Calculated properties

Within optB88-vdW//rev-vdW-DF2, the elementary step CC(O)O* + * → CO2* + C* on Rh(211) (remark: not checked against measurements) is found to have a reaction energy (each species adsorbed separately) of -0.23 eV. monoclinic P21/c HfO2 with 3.12% cation-site Ca doping and 1.56% of O sites vacant for charge compensation (clamped to the polar phase's (111) plane at +1% biaxial strain, in its own lowest orientation, one quasi-random Hf31CaO63 cell) was studied in LDA (remark: not checked against measurements), where its energy relative to the polar Pca21 film equals 26.9 meV per formula unit. Al on Hf's site in a stack of monoclinic HfO2(010) between TiN(001) electrodes with 3.7 more O per nm² (10.8 Å from the electrode's outer plane at interface 2, in the monoclinic HfO2, at a site bonded to 7 O, 9.4×10¹³ per cm²) was studied in LAK (remark: one site in one model), where its charge state at the electrode's Fermi level equals -1 e, its number of Bader electrons that the electrode gains from the defect equals -0.48 and its Bader charge of the Al atom equals 2.60 e. interstitial molecular O2 in amorphous indium gallium oxide (In:Ga = 1:1) (at a site beside a void where it rests at charge 0 as a triplet O2 molecule, with O bonded to no metal, and O bonded to no metal) was studied in r2SCAN (remark: a learned potential made the glass; not checked against measurements, and a related check on crystals missed; one site in one model; includes a lasting rearrangement of the glass), where its effective correlation energy U equals -0.74 eV. Within LDA, tetragonal (P42/nmc) Hf0.5Zr0.5O2 with Ga on 12.5% of the cation sites and compensating vacancies on 3.12% of the O sites (clamped to the polar phase's (111) plane at +2% biaxial strain, in its own lowest orientation, one quasi-random Hf14Zr14Ga4O62 cell) (remark: not checked against measurements; the tetragonal cell is distorted, and is tetragonal only on average) is found to have a mean optical permittivity of 5.16. a slab model of the monoclinic ZrO2 (-111) surface (P21/c, free-standing, 5 cation layers) (with 1 H2O taken up on each face per 44 Å² cell) was studied in PBEsol on r2SCAN+rVV10 geometries (remark: not checked against measurements; sensitive to the arrangement of H), where its magnitude of the difference between its faces' vacuum levels equals 0.00 eV. The point defect Mg_Si in 4H-CSi (4H polytype, charge 0, spin 1, on the quasi-cubic site of Si, about Cs symmetry, nucleus: C with 4 Si at 1.88 to 1.90 Å, 5.47 Å from the atom with the most spin, mean of 2 alike) was studied in r2SCAN on HSE06 geometries, where its net spin on the atom (in its Voronoi cell) equals 0.083 electrons. Within r2SCAN, an O atom (bonded to 1 In, 1 Ga and 1 Zn at 1.83 to 2.12 Å) in InGaZnO4 (amorphous, low density, 4.75 g/cm³) (defect-free, quenched sample 1) (remark: such values missed their lab check; a learned potential made the glass; the sign means little, as η is near 1) is found to have a quadrupole coupling C_Q of ¹⁷O of -5.19 MHz and a field-gradient asymmetry η of 0.96. Within HSE06 (partly with r2SCAN force constants) + T-matrix and Boltzmann transport, interstitial H in wurtzite BeO [P63mc] (charge -1, no free-carrier scattering, 1e20 defects/cm³, averaged over directions) (remark: the same calculation in r2SCAN missed its lab check on dopants that give free carriers; the defect's scattering is probably a little low) is found to have a lattice thermal conductivity at 300 K (free paths limited by boundaries to 20 nm) of 44.9 W/(m K), a lattice thermal conductivity at 300 K (free paths limited by boundaries to 100 nm) of 97.8 W/(m K) and a lattice thermal conductivity at 300 K (free paths limited by boundaries to 1000 nm) of 162 W/(m K). The point defect F_i in Mo3Si [Pm-3n] was studied in PBEsol (remark: not checked against measurements), where its formation energy relative to that of F's most stable site (extreme Mo-rich limit, where a native defect costs no energy) equals 1.55 eV, its formation energy relative to that of F's most stable site (extreme Si-rich limit, where a native defect costs no energy) equals 1.65 eV and its formation energy relative to that of F's most stable site (chemical potentials midway between their two extremes) equals 1.18 eV. Within r2SCAN-D4//ωB97X-D3(BJ), gaseous ZnEt(OSiMe3) (name: ethyl(trimethylsiloxo)zinc) (remark: not checked against measurements) is found to have a vertical ionization energy of 8.84 eV and an adiabatic ionization energy of 8.45 eV. MoO3* → MoO2* + O* on Mo(321) was studied in optB88-vdW//rev-vdW-DF2 (remark: this method puts whole depositions too far uphill), where its reaction energy (each species adsorbed separately) equals -0.85 eV. gaseous AlCpH (name: (cyclopentadienyl)hydridoaluminium) was studied in CCSD(T)//ωB97X-D3(BJ) (remark: not checked against measurements), where its vertical ionization energy equals 6.43 eV, its adiabatic ionization energy equals 5.35 eV, its vertical electron affinity equals 0.33 eV, its adiabatic electron affinity (the anion is rearranged) equals 1.21 eV and its anion vertical detachment energy (the anion is rearranged) equals 2.09 eV. Within ωB97M-V//r2SCAN+rVV10, the reaction AlCH3(g) + NH2* → NH(AlH(CH3))* (insertion in a surface bond) at a surface Ga atom on (0001) surface of GaN, hydrogen-terminated away from the reaction site (H on three top atoms in four, a neighbouring Ga bears H, 1.05 nm² cell) (remark: not checked against measurements; a higher saddle may lie on the way; the surface rearranged as it relaxed) is found to have an activation barrier (from the adsorbed state) of 2.34 eV, a transition-state energy (relative to the separated reactants) of -1.27 eV and a reverse barrier of 1.97 eV. one H2O molecule on free-standing pristine monolayer InSe (in its well within the opening) was studied in r2SCAN+rVV10 (remark: an electronic state is unsure), where its longest O-H bond length in the molecule equals 0.988 Å, its widening of the opening (mean in-plane move of the nearest atoms away from the guest) equals 0.13 Å, its largest displacement of an atom of the sheet equals 0.30 Å and its net spin moment equals 0.00 μB. Within ωB97X-D3(BJ), gaseous Co(allyl)⁺ (doublet, cation of: (allyl)cobalt) is found to have a zero-point energy of 1.904 eV.